DFT-r2SCAN predicts that tetragonal C1 Co1 Ho1 [P42/mmc] has a K_0 of 141 GPa.
DFT-r2SCAN predicts that cubic Ni3 O8 Sb1 Zn2 [P4332] has a K_0 of 179 GPa.